With binary-encounter-Bethe (BEB) theory on Hartree-Fock orbitals with an ωB97M-V threshold, we obtain for gaseous SH (name: sulfanyl radical) (remark: not checked against measurements) a total electron-impact ionization cross section at 12 eV of 0.214 Å², a total electron-impact ionization cross section at 15 eV of 0.777 Å², a total electron-impact ionization cross section at 20 eV of 1.84 Å², a total electron-impact ionization cross section at 30 eV of 3.11 Å², a total electron-impact ionization cross section at 50 eV of 3.98 Å² and a total electron-impact ionization cross section at 70 eV of 4.03 Å². Calculations on gaseous ZrCl4(NHMe2) (name: tetrachloro(dimethylamine)zirconium) with binary-encounter-Bethe (BEB) theory on Hartree-Fock orbitals with an ωB97M-V threshold (remark: not checked against measurements; Hartree-Fock's electronic state may differ from DFT's) yield a total electron-impact ionization cross section at 12 eV of 0.279 Å², a total electron-impact ionization cross section at 15 eV of 2.40 Å², a total electron-impact ionization cross section at 20 eV of 7.89 Å², a total electron-impact ionization cross section at 30 eV of 15.5 Å², a total electron-impact ionization cross section at 50 eV of 21.8 Å² and a total electron-impact ionization cross section at 70 eV of 23.2 Å². Calculations on gaseous Al(SiH3)Cl2 (name: dichloro(silyl)aluminium) with binary-encounter-Bethe (BEB) theory on Hartree-Fock orbitals with an ωB97M-V threshold (remark: not checked against measurements) yield a total electron-impact ionization cross section at 12 eV of 0.268 Å², a total electron-impact ionization cross section at 15 eV of 1.74 Å², a total electron-impact ionization cross section at 20 eV of 5.22 Å², a total electron-impact ionization cross section at 30 eV of 9.67 Å², a total electron-impact ionization cross section at 50 eV of 12.7 Å² and a total electron-impact ionization cross section at 70 eV of 13.0 Å². Calculations on gaseous Ga(NCO)3 (name: tris(isocyanato)gallium) with binary-encounter-Bethe (BEB) theory on Hartree-Fock orbitals with an ωB97M-V threshold (remark: not checked against measurements) yield a total electron-impact ionization cross section at 12 eV of 0.0735 Å², a total electron-impact ionization cross section at 15 eV of 0.925 Å², a total electron-impact ionization cross section at 20 eV of 2.89 Å², a total electron-impact ionization cross section at 30 eV of 7.23 Å², a total electron-impact ionization cross section at 50 eV of 11.6 Å² and a total electron-impact ionization cross section at 70 eV of 13.3 Å².